First-principles data

LaSi2 (space group I41/amd), on the lattice of YSi2 | HSEsol | density of states within about 0.2 eV of the Fermi level 0.358 states/eV per atom
La3Mg4Y (space group P4/mmm), at the lattice parameters of Sr3Mg4Y | DFT (r2SCAN) | density of states within about 0.2 eV of the Fermi level 1.269 states/eV per atom | shear modulus (Hill average) 15.28 GPa | Young's modulus (Hill average) 37.51 GPa | elastic constant C11 31.32 GPa | elastic constant C12 20.30 GPa | elastic constant C13 18.00 GPa
Ta5Mo3 (space group P4/mmm) | HISS | density of states within about 0.2 eV of the Fermi level 0.764 states/eV per atom
Lu2C (space group P-3m1) | MS2 | density of states within about 0.2 eV of the Fermi level 0.702 states/eV per atom | mean Fermi velocity 2.402 10⁵ m/s
Ta3Nb2Rh (space group P4/mmm) | DFT (LDA) | density of states within about 0.2 eV of the Fermi level 0.828 states/eV per atom
La2Fe2O3S2 (space group I4/mmm), -2.4% [110] uniaxial strain | DFT (r2SCAN) (remark: doubtful: the average over energy may be far from the value at the Fermi level itself, and can even change the other way) | density of states within about 0.2 eV of the Fermi level 0.255 states/eV per atom
SrRh4P3 (space group P4/mmm), +2.4% shear strain between [110] and [001] | DFT-PBEsol | density of states within about 0.2 eV of the Fermi level 0.347 states/eV per atom | energy relative to the unstrained cell 1.442 meV/atom | shear stress 1.205 GPa
FeMn2Ni (space group P2/m), at the lattice parameters of FePd2Ni | r2SCAN+SOC | density of states within about 0.2 eV of the Fermi level 0.820 states/eV per atom | largest spin moment on one atom 3.651 μB | largest orbital moment on one atom, in size 0.055 μB
Mn6CoNi3 (space group P4mm) | SOGGA (remark: doubtful) | density of states within about 0.2 eV of the Fermi level 1.326 states/eV per atom | spin polarisation near the Fermi level 34.97 % | largest spin moment on one atom 1.437 μB
LaCuZnGe2 (space group I-4m2) | hybrid DFT (HSE06) | density of states within about 0.2 eV of the Fermi level 0.300 states/eV per atom
MgInSnBi (space group P4mm) | WC | density of states within about 0.2 eV of the Fermi level 0.443 states/eV per atom | mean Fermi velocity 9.248 10⁵ m/s
Mn2ZnGa (space group P4/mmm) | WC | density of states within about 0.2 eV of the Fermi level 0.533 states/eV per atom | mean Fermi velocity 3.836 10⁵ m/s | spin polarisation near the Fermi level -32.11 % | largest spin moment on one atom 2.590 μB
Hg8Ag (space group I4/mmm), on the lattice of Au8Ag | DFT-PBEsol | density of states within about 0.2 eV of the Fermi level 0.313 states/eV per atom
PtNi4Al5 (space group P4/m) | DFT (r2SCAN) | density of states within about 0.2 eV of the Fermi level 0.370 states/eV per atom
Ba2In7Sn (space group P-4m2), -1.5% [110] uniaxial strain | PBEsol+D3(BJ) (remark: doubtful) | density of states within about 0.2 eV of the Fermi level 0.297 states/eV per atom
PtCo2PdNi4 (space group P-4m2) | DFT-PBEsol | density of states within about 0.2 eV of the Fermi level 1.269 states/eV per atom | spin polarisation near the Fermi level -68.20 % | largest spin moment on one atom 1.806 μB | orbital moment of the most magnetic element 0.086 μB